crystal & symmetry & functional & result \\
\hline
ordered Ba$_{0.5}$Ca$_{0.5}$Ga$_2$O$_4$ & P$\bar{3}$1m, trigonal & DFT-r2SCAN & mean phonon frequency ⟨ω⟩ for Ba atoms 85 1/cm; mean phonon frequency ⟨ω⟩ for Ca atoms 226 1/cm; mean phonon frequency ⟨ω⟩ for Ga atoms 256 1/cm; mean phonon frequency ⟨ω⟩ for O atoms 435 1/cm \\
NaUI4Cl2 & C2 & r²SCAN+U & mean phonon frequency ⟨ω⟩ for Na atoms 110 1/cm; mean phonon frequency ⟨ω⟩ for U atoms 107 1/cm; mean phonon frequency ⟨ω⟩ for I atoms 69 1/cm; mean phonon frequency ⟨ω⟩ for Cl atoms 137 1/cm \\